Simulation summary

Formula & Space group & Functional & Result \\
\hline
Y10Ge3Bi3 (11-22) surface & No. 189 & DFT-r2SCAN & surface energy σ 1.02 J m⁻² \\
Sr2FeTaO6 & No. 14 & Meep, on r2SCAN with the gap of HSE06 & WGP ER (λ = 248 nm) 12.3 dB; transmittance of the wire-grid polariser at a wavelength of 248 nm 65 % \\